First-principles data

Calculations on monoclinic Au2RhCa8 in C2/m with DFT (r2SCAN) yield a real part of the dielectric function at 633 nm of -7.6 and an imaginary permittivity ε″ at 633 nm of 8.4.
Calculations on orthorhombic CoZr2 in Immm with DFT (r2SCAN) yield a real part of the dielectric function at 633 nm of 2.5 and an imaginary permittivity ε″ at 633 nm of 26.
With DFT (r2SCAN), we obtain for cubic AlRhSc4 in F-43m a real part of the dielectric function at 633 nm of 1.4 and an imaginary permittivity ε″ at 633 nm of 20.
Calculations on Ti5PdZn2 in I4/mmm with DFT (r2SCAN) yield a real part of the dielectric function at 633 nm of -3.1 and an imaginary permittivity ε″ at 633 nm of 16.
With DFT (r2SCAN), we obtain for tetragonal Al4Ga3AgSr2 in P-4m2 a real part of the dielectric function at 633 nm of 9.6 and an imaginary permittivity ε″ at 633 nm of 25.
Calculations on hexagonal Np2Sb in P6_3/mmc with DFT (r2SCAN) yield a real part of the dielectric function at 633 nm of 9.1 and an imaginary permittivity ε″ at 633 nm of 24.
With DFT (r2SCAN), we obtain for BaPt2 in Fd-3m a real part of the dielectric function at 633 nm of 4.4 and an imaginary permittivity ε″ at 633 nm of 28.
Calculations on hexagonal Sn3Pd2Y3 in P-62m with DFT (r2SCAN) yield a real part of the dielectric function at 633 nm of -3.3 and an imaginary permittivity ε″ at 633 nm of 16.
Calculations on cubic AlZnScLa in F-43m with DFT (r2SCAN) yield a real part of the dielectric function at 633 nm of -0.59 and an imaginary permittivity ε″ at 633 nm of 25.
With r2SCAN+rVV10, we obtain for tetragonal Bi2Sc2Sr2S in I4/mmm a real part of the dielectric function at 633 nm of 9.5 and an imaginary permittivity ε″ at 633 nm of 9.1.
With DFT (r2SCAN), we obtain for tetragonal Sn4InPd15 in P4/mmm a real part of the dielectric function at 633 nm of -11 and an imaginary permittivity ε″ at 633 nm of 33.
With DFT (r2SCAN), we obtain for Sc2HfPt9 in P4/mmm a real part of the dielectric function at 633 nm of 24 and an imaginary permittivity ε″ at 633 nm of 32.
With DFT (r2SCAN), we obtain for orthorhombic ReEr2C2 in Pnma a real part of the dielectric function at 633 nm of 6.0 and an imaginary permittivity ε″ at 633 nm of 14.
With DFT (r2SCAN), we obtain for Ti5Mn4 in P-3m1 a real part of the dielectric function at 633 nm of 3.7 and an imaginary permittivity ε″ at 633 nm of 16.
With DFT (r2SCAN), we obtain for MgIn(BO3)2 in R-3 a real part of the dielectric function at 633 nm of 2.0 and an imaginary permittivity ε″ at 633 nm of 1.2.
With DFT (r2SCAN), we obtain for orthorhombic Al7Zn5La in Imm2 a real part of the dielectric function at 633 nm of -33 and an imaginary permittivity ε″ at 633 nm of 26.